DFT results

Crystal & Space group & System & Functional & Remark & top zone-centre optical mode [cm^-1] \\
\hline
ZnCd₂S₂Se & Imm2 & - & PBEsol & without LO-TO splitting & 294 \\
AgCuF₆ & P312 & - & HISS & without LO-TO splitting & 577 \\
Sb₂CrO₂S₃ & I4/mmm & - & SevenNet-0 (machine-learned potential) & without LO-TO splitting & 485 \\
FrPtH2 & Cmcm & - & r2SCAN & doubtful: the cell may not be fully relaxed; without LO-TO splitting & 1648 \\
SbB3P2As2 & P3m1 & - & PBEsol & without LO-TO splitting & 771 \\
TiV₂Ga₃ & Cmmm & under uniaxial strain of +1.2% in the [010] direction & PET-OMAD-S (machine-learned potential) & without LO-TO splitting & 306 \\
GaSeH & P1 & - & r2SCAN+D3(BJ) & doubtful: the differences between the cells may be largely numerical noise or rounding; without LO-TO splitting & 4361 \\
Al₄PAsSb₂ & Pmm2 & - & PBEsol+D4+SOC & without LO-TO splitting & 397 \\